Calculations on an O atom (bonded to 4 Zn; 3.09 Å from the defect) at interstitial H (charge -1; as a hydroxyl; nearest metals Zn at 2.4 Å, Zn at 2.6 Å, Zn at 2.7 Å, Zn at 2.7 Å and Zn at 2.7 Å) in amorphous gallium-zinc oxide (1:5 Ga:Zn) with HSE06 on r2SCAN geometries (remark: such values missed their lab check; a learned potential made the glass; metals trap two of the electrons, and in HSE06 such forms are almost never as stable as charge +1; includes a lasting rearrangement of the glass) yield an electric quadrupole coupling constant C_Q of the O-17 nucleus of -2.43 MHz. With DFT-r2SCAN, we obtain for an O atom (bonded to 2 In and 1 Ga at 1.93 to 2.12 Å) in amorphous In-Ga-Zn-O (In:Ga:Zn = 2:3:1) (pristine structure from quench run 6) (remark: such values missed their lab check; a learned potential made the glass) an electric quadrupole coupling constant C_Q of the O-17 nucleus of 3.24 MHz and an asymmetry ηQ of the quadrupole coupling tensor of 0.67.